Calculated properties

## Sc5Al2Bi2 (#64)
DFT-r2SCAN results
N_3d(E_F) of Sc in states/(eV·Sc atom): 0.82
N_3p(E_F) of Al in states/(eV·Al atom): 0.25
N_6s(E_F) of Bi in states/(eV·Bi atom): 0.003
N_6p(E_F) of Bi in states/(eV·Bi atom): 0.056